Calculated properties

Q: What does r2SCAN+rVV10 give for a β-phase Si3N4(0001) surface carrying 6.0 fluorine atoms and 6.0 NH groups per nm² on which 2.7 nitrogen atoms per nm² have then been exchanged for 3 F apiece (1.50 nm² slab cell) (remark: a rebuilt layer, which a real surface needn't reach; from a provisional projection; this coverage is unstable against its neighbours, or a lower structure was missed)?
A: The F-Si ICOHP (avg.), added F attached to 1 Si is -8.83 eV and the average F–Si ICOBI of added F atoms coordinated to 1 Si is 0.65.

Q: What does r2SCAN+rVV10 give for the (101) surface of α-cristobalite SiO2 at an initial F coverage of 4.9 nm⁻², after substitution of 2 F for each of 2.5 O atoms per nm² (1.63 nm² slab cell) (remark: from a provisional projection)?
A: The F-Si ICOHP (avg.), added F attached to 1 Si is -9.09 eV and the average F–Si ICOBI of added F atoms coordinated to 1 Si is 0.67.

Task: estimate the r2SCAN+rVV10 result for Si(111) with one H on every top Si atom after H→F exchange of 2.6 per nm² (1.15 nm² slab cell) (remark: from a provisional projection).
Answer: F-Si ICOHP (avg.), added F attached to 1 Si -7.93 eV and average F–Si ICOBI of added F atoms coordinated to 1 Si 0.65